compound & symmetry & case & functional & remark & result & lab value \\
\hline
calcium indium sulfide (CaIn$_{2}$S$_{4}$) & #66 & vacant In site & HSE06 & - & (+3/+2) thermodynamic transition level above the valence band edge 0.42 eV; (+3/+2) thermodynamic transition level below the conduction band edge 2.69 eV; (+2/+1) thermodynamic transition level above the valence band edge 0.83 eV; (+2/+1) thermodynamic transition level below the conduction band edge 2.28 eV; (+1/−1) thermodynamic transition level above the valence band edge 1.57 eV; (+1/−1) thermodynamic transition level below the conduction band edge 1.54 eV & - \\
Hf2TeS6 & C2/m & Pm on Te's site & r2SCAN+rVV10 with HSE06 band edges & further charges may be stable; 4f levels left out & (+1/−1) thermodynamic transition level above the valence band edge 0.27 eV; (+1/−1) thermodynamic transition level below the conduction band edge 1.49 eV & - \\
SnBi$_{12}$O$_{20}$ & #197 & antisite Sn on the Bi sublattice & r2SCAN with HSE06 band edges & - & (+1/−1) thermodynamic transition level above the valence band edge 2.13 eV; (+1/−1) thermodynamic transition level below the conduction band edge 1.38 eV & - \\
wurtzite ZnO & P63mc & Li on Zn's site & HSE06 & a level of Li_Zn(0) may be missing; Li_Zn probably holds its hole too weakly here & (0/−1) thermodynamic transition level above the valence band edge 0.13 eV; (0/−1) thermodynamic transition level below the conduction band edge 2.40 eV & ZnO (P63mc): defect level above the valence band 300 meV (for Li, shallow acceptor, approximate), defect level above the valence band 280 meV (single crystal, for Li, acceptor, Li on Zn site, DLTS) \\
LiNbO3-type magnesium titanate & - & F dopant on an O site & r2SCAN with HSE06 band edges & further charges may be stable & (+1/0) thermodynamic transition level above the valence band edge 4.12 eV; (+1/0) thermodynamic transition level below the conduction band edge 0.99 eV & - \\
BaNaP$_{3}$O$_{9}$ & #19 & vacant O site, crystallographic site 4a located at 0.18, 0.69, 0.13 & HSE06 & further charges may be stable & (+2/0) thermodynamic transition level above the valence band edge 2.66 eV; (+2/0) thermodynamic transition level below the conduction band edge 4.80 eV & - \\
Mg$_{3}$Rb$_{4}$H$_{10}$ & #64 & vacant Mg site, crystallographic site 4a located at 0, 0, 0 & r2SCAN with HSE06 band edges & - & (+2/0) thermodynamic transition level above the valence band edge 1.95 eV; (+2/0) thermodynamic transition level below the conduction band edge 2.51 eV; (0/−2) thermodynamic transition level above the valence band edge 2.95 eV; (0/−2) thermodynamic transition level below the conduction band edge 1.52 eV & - \\
2H-tungsten diselenide & - & vacancy–Mo defect pair (Va$_{\mathrm{W}}$–Mo$_{\mathrm{W}}$) & HSE06 & at or just beyond a band edge in HSE06 & (+1/0) thermodynamic transition level above the valence band edge 0.00 eV; (+1/0) thermodynamic transition level below the conduction band edge 1.45 eV & - \\
IGZO (InGaZnO$_{4}$) & #10 & vacancy–Zn defect pair (Va$_{\mathrm{Ga}}$–Zn$_{\mathrm{Ga}}$), chemically ordered alloy & r2SCAN & the host may rearrange around Zn_Ga–v_Ga(+2); Zn_Ga–v_Ga(+2) has rearranged away from the named sites; Zn_Ga–v_Ga(+1) can rearrange into a lower defect; the host may rearrange around Zn_Ga–v_Ga(+1) & (+2/+1) thermodynamic transition level above the valence band edge -0.07 eV & - \\
SrTiN2 & P4/nmm & Ti on Sr's site & HSE06 & further charges may be stable & (+2/+1) thermodynamic transition level above the valence band edge 1.32 eV; (+2/+1) thermodynamic transition level below the conduction band edge 0.64 eV & - \\
Sn$_{2}$BeMgAs$_{4}$ & #82 & Al dopant on a Be site & HSE06 & - & (+1/0) thermodynamic transition level above the valence band edge 1.26 eV; (+1/0) thermodynamic transition level below the conduction band edge 0.01 eV & - \\
palladium(II) selenide (PdSe) & #135 & N dopant on a Se site, at (x, y, z) = (0.4, 0.9, 0.25), Wyckoff 8g & HSE06 & - & (+1/0) thermodynamic transition level above the valence band edge 0.23 eV; (+1/0) thermodynamic transition level below the conduction band edge 0.68 eV; (0/−1) thermodynamic transition level above the valence band edge 0.48 eV; (0/−1) thermodynamic transition level below the conduction band edge 0.44 eV & - \\